| Compound | Space group | System | Method | Remark | Result |
|---|---|---|---|---|---|
| NbGa | No. 63 | -1.5% biaxial strain in the (010) plane, other dimensions held | HSE06 | doubtful: the average over energy may be far from the value at the Fermi level itself, and can even change the other way | DOS near EF (about ±0.2 eV) 0.187 states/eV per atom |
| Ti2TaCu3 | P2/m | - | PBEsol | - | DOS near EF (about ±0.2 eV) 1.040 states/eV per atom; G_Hill 43.18 GPa; Young's modulus (Voigt–Reuss–Hill average) 118.5 GPa; orientationally averaged unscreened plasma frequency 5.670 eV; direction-averaged ρλ 6.598 10⁻¹⁶ Ω m²; Poisson's ratio from the Hill-averaged bulk and shear moduli 0.372 |
| W3Fe5 | No. 123 | at 4.5 GPa | WC | - | DOS near EF (about ±0.2 eV) 0.791 states/eV per atom; spin polarisation near the Fermi level 5.85 %; largest atomic spin magnetic moment 1.986 Bohr magnetons |
| CaLaPdZn | No. 216 | - | HSE06 | - | DOS near EF (about ±0.2 eV) 0.706 states/eV per atom; mean Fermi speed 5.017 10⁵ m/s; G_Hill 20.80 GPa; Young's modulus (Voigt–Reuss–Hill average) 54.98 GPa; elastic stiffness constant C11 77.50 GPa; elastic stiffness constant C12 38.18 GPa |
| Sc3Pd2Pt | No. 123 | - | r2SCAN | - | DOS near EF (about ±0.2 eV) 0.558 states/eV per atom; orientationally averaged unscreened plasma frequency 6.567 eV; Drude plasma frequency for light polarized in the basal plane 6.583 eV; Drude plasma energy ħω_p along the c axis 6.537 eV; direction-averaged ρλ 8.289 10⁻¹⁶ Ω m²; in-plane ρλ product 8.186 10⁻¹⁶ Ω m² |
| ZrPtPdZn | No. 44 | on the lattice of ZrPtNiZn | TPSS | - | DOS near EF (about ±0.2 eV) 0.577 states/eV per atom; mean Fermi speed 4.692 10⁵ m/s |
| Pt3CuAl2 | No. 156 | +1.2% biaxial strain in the (0001) plane | WC | - | DOS near EF (about ±0.2 eV) 0.493 states/eV per atom; strain energy per atom 3.326 meV per atom; average in-plane normal stress (+ tensile, − compressive) 3.011 GPa |
| Ca2RuZn6 | P-3m1 | - | PBEsol | - | DOS near EF (about ±0.2 eV) 0.399 states/eV per atom; G_Hill 29.04 GPa; Young's modulus (Voigt–Reuss–Hill average) 76.84 GPa; elastic stiffness constant C11 114.2 GPa; elastic stiffness constant C12 36.03 GPa; elastic stiffness constant C13 61.70 GPa |
| Y3InO | No. 221 | - | BEEF-vdW | - | DOS near EF (about ±0.2 eV) 0.633 states/eV per atom; G_Hill 46.19 GPa; Young's modulus (Voigt–Reuss–Hill average) 116.4 GPa; elastic stiffness constant C11 139.1 GPa; elastic stiffness constant C12 51.59 GPa; elastic stiffness constant C44 47.87 GPa |
| RuAl | I41/amd | on the lattice of RuPt | r2SCAN+SOC | - | DOS near EF (about ±0.2 eV) 1.092 states/eV per atom; mean Fermi speed 2.882 10⁵ m/s |
| tungsten mononitride | No. 221 | +2% biaxial strain in the (001) plane, other dimensions held | HSE06 | - | DOS near EF (about ±0.2 eV) 0.210 states/eV per atom; strain energy per atom 27.28 meV per atom; average in-plane normal stress (+ tensile, − compressive) 18.30 GPa |
| Ba2AgCu | No. 160 | -1% biaxial strain in the (11-20) plane | HISS | - | DOS near EF (about ±0.2 eV) 0.602 states/eV per atom; mean Fermi speed 4.403 10⁵ m/s; strain energy per atom 0.743 meV per atom; average in-plane normal stress (+ tensile, − compressive) -0.293 GPa |